(105) tetragonal SmRu2Si2 surface (I4/mmm) by DFT (LDA) => surface energy 2.03 J/m2
(01-12) rhombohedral Y2AgSiAs surface (R3m) by DFT (r2SCAN) => surface energy 1.12 J/m2
(100) cubic BaAuSb surface (F-43m) by DFT (r2SCAN) (remark: perhaps lowered by a distortion) => surface energy 0.27 J/m2
β-MoO3 (P21/c), (110) surface by DFT (r2SCAN) => surface energy 0.41 J/m2
(0001) rhombohedral Pd4Bi surface (R-3m) by DFT (r2SCAN) => surface energy 0.94 J/m2
tetragonal calcium indate (CaIn2O4) (P4_122), (112) slab by DFT (r2SCAN) => surface energy 1.25 J/m2
(100) orthorhombic Sn5GeO12 surface (Pmmm) by r2SCAN+rVV10 => surface energy 1.49 J/m2
Zr3Ni2Si3 (P-62m), (20-21) surface, no spin by DFT (r2SCAN) => surface energy 1.81 J/m2
(100) orthorhombic Pt3AsTe2 surface (Cmcm) by DFT (r2SCAN) => surface energy 0.17 J/m2
(110) tetragonal Cu16InB15S32 surface (P-4) by DFT (r2SCAN) => surface energy 0.34 J/m2
(210) B20 osmium monosilicide surface by DFT (r2SCAN) => surface energy 2.52 J/m2
(0001) trigonal W12Te2Se11S11 surface (P31m) by r2SCAN+D4 => surface energy 0.17 J/m2